aqueous cleavage of the P-O bond of PO(OH)2-OPO(OH)2 (a cluster model of phosphosilicate glass) by water (helped by H3PO4), 3 further explicit waters, etchant at 1 mol/L, direct path with no adduct; r2SCAN-D4/SMD//B3LYP-D4 (remark: this method missed its lab check); ΔG(separated reactants → reactant complex) at 25 °C: -54.4 kJ mol⁻¹; ΔG_TS vs. isolated reactants (P–O formation + P–O scission + 2 H transfers, T = 25 °C): 56.9 kJ mol⁻¹; G(product complex) − G(separated reactants) at 25 °C: -78.9 kJ mol⁻¹
the aqueous cleavage of the Si-N bond of Si(OSiH3)(NH2)2-NHSiH3 (a cluster model of silicon oxynitride) by OH⁻, 3 further explicit waters, etchant at 1 mol/L, associative path; LC-ωPBE-D3(BJ)/SMD//B3LYP-D4 (remark: this method missed its lab check); ΔG(separated reactants → reactant complex) at 25 °C: 30.1 kJ mol⁻¹; G_rel of the 1st TS (forming Si–O bond, 25 °C, zero at separated reactants): 61.7 kJ mol⁻¹; free energy of intermediate 1 (adduct) at 25 °C with respect to the separated reactants: 18.9 kJ mol⁻¹; free energy of the hydrogen-transfer transition state TS2 with respect to the isolated reactants at 25 °C: 54.5 kJ mol⁻¹; relative Gibbs energy of the adduct INT2 (25 °C, separated reactants as zero): 55.9 kJ mol⁻¹; G(product complex) − G(separated reactants) at 25 °C: -15.0 kJ mol⁻¹
Si(NH2)2(OH)-OSiH3 + HF2⁻ reaction in water (Si–O cleavage, silicon oxynitride cluster model), 3 further explicit waters, etchant at 1 mol/L, associative path; r2SCAN-D4/SMD//B3LYP-D4 (remark: this method missed its lab check); ΔG(separated reactants → reactant complex) at 25 °C: 7.2 kJ mol⁻¹; G_rel of the 1st TS (forming Si–F bond, 25 °C, zero at separated reactants): 28.5 kJ mol⁻¹; free energy of intermediate 1 (adduct) at 25 °C with respect to the separated reactants: -37.8 kJ mol⁻¹; ΔG‡(TS2) with respect to the separated reactants for Si–O bond formation at 25 °C: 34.3 kJ mol⁻¹; relative Gibbs energy of the adduct INT2 (25 °C, separated reactants as zero): 16.2 kJ mol⁻¹; Gibbs free energy of TS3 (2 H transfers) relative to the separated reactants at 25 °C: 12.1 kJ mol⁻¹
aqueous oxidation of the Ge-Si bond of GeH2(SiH3)-SiH3 (a cluster model of SiGe) by peracetic acid with HF, 3 further explicit waters, etchant at 1 mol/L, its parts already together, one-step oxidation; PBE0-D3(BJ)/SMD//B3LYP-D4 (remark: this method missed its lab check); ΔG(separated reactants → reactant complex) at 25 °C: 19.3 kJ mol⁻¹; Gibbs energy of the transition state relative to the separated reactants (Ge-O forms, Si-O forms, Ge-Si breaks, O-O breaks and 2 H transfers, 25 °C): 97.4 kJ/mol; G(product complex) − G(separated reactants) at 25 °C: -386.8 kJ mol⁻¹
the aqueous cleavage of the Si-Si bond of SiH2(OH)-SiH2CH3 (a cluster model of carbon-doped silicon) by F⁻, 3 further explicit waters, etchant at 1 mol/L, associative path; LC-ωPBE-D3(BJ)/SMD//B3LYP-D4 (remark: this method missed its lab check); ΔG(separated reactants → reactant complex) at 25 °C: 24.7 kJ mol⁻¹; free energy of intermediate 1 (adduct) at 25 °C with respect to the separated reactants: 42.4 kJ mol⁻¹; free energy of the second transition state (Si–Si bond breaking) with respect to the isolated reactants at 25 °C: 105.2 kJ mol⁻¹; free energy of intermediate 2, with the bond cleaved and a new group on the centre, relative to the isolated reactants at 25 °C: 98.4 kJ mol⁻¹; Gibbs free energy of TS3 (2 H transfers) relative to the separated reactants at 25 °C: 97.9 kJ mol⁻¹; G(product complex) − G(separated reactants) at 25 °C: -55.1 kJ mol⁻¹
F⁻-mediated splitting of Ge(SiH3)(OH)2-SiH3 (SiGe model cluster) at its Ge–Si bond under aqueous conditions, 2 further explicit waters, etchant at 1 mol/L, associative path; DLPNO-CCSD(T)/CBS//B3LYP-D4 plus ωB97M-V/SMD solvation (remark: this method missed its lab check); ΔG(separated reactants → reactant complex) at 25 °C: 8.9 kJ mol⁻¹; G_rel of the 1st TS (forming Ge–F bond, 25 °C, zero at separated reactants): 36.3 kJ mol⁻¹; free energy of intermediate 1 (adduct) at 25 °C with respect to the separated reactants: 33.1 kJ mol⁻¹; ΔG‡(TS2) with respect to the separated reactants for Ge–Si bond scission at 25 °C: 115.0 kJ mol⁻¹; free energy of intermediate 2, with the bond cleaved and a new group on the centre, relative to the isolated reactants at 25 °C: 107.9 kJ mol⁻¹; ΔG(separated reactants → H-transfer TS3) at 25 °C: 114.3 kJ mol⁻¹
the aqueous cleavage of the Si-N bond of Si(OH)3-NHSiH3 (a cluster model of silicon nitride) by HCl, 3 further explicit waters, etchant at 1 mol/L, its parts already together, associative path; PBE0-D3(BJ)/SMD//B3LYP-D4 (remark: this method missed its lab check); ΔG(separated reactants → reactant complex) at 25 °C: -6.6 kJ mol⁻¹; G_rel of the 1st TS (forming Si–Cl bond, 25 °C, zero at separated reactants): 33.9 kJ mol⁻¹; ΔG of the adduct intermediate with respect to the separate reactants at 25 °C: 26.9 kJ mol⁻¹; ΔG‡(TS2) with respect to the separated reactants for Si–N bond scission at 25 °C: 49.8 kJ mol⁻¹; G(product complex) − G(separated reactants) at 25 °C: 6.2 kJ mol⁻¹
attack by two HF(aq) on the SiN_x model cluster Si(NH2)2F-NHSiH3 with rupture of the Si–N bond, 3 further explicit waters, etchant at 1 mol/L, its parts already together, associative path; r2SCAN-D4/SMD//B3LYP-D4 (remark: this method missed its lab check); ΔG(separated reactants → reactant complex) at 25 °C: -1.3 kJ mol⁻¹; ΔG‡(TS1) vs. separated reactants (Si–F formation + H transfer, 25 °C): 5.9 kJ mol⁻¹; free energy of intermediate 1 (adduct) at 25 °C with respect to the separated reactants: -49.0 kJ mol⁻¹; free energy of the hydrogen-transfer transition state TS2 with respect to the isolated reactants at 25 °C: -50.8 kJ mol⁻¹; relative Gibbs energy of the adduct INT2 (25 °C, separated reactants as zero): -64.2 kJ mol⁻¹; G_rel of the 3rd intermediate (adduct, T = 25 °C, zero at isolated reactants): -119.8 kJ mol⁻¹